First-principles data

| Compound | Space group | Functional | Atomic volume [A^3/atom] |
|---|---|---|---|
| C4OZr8 | #115 | DFT-PBEsol | 15 |
| Ge2LaRu2Sr | #99 | PET-OMAD-S (machine-learned potential) | 22 |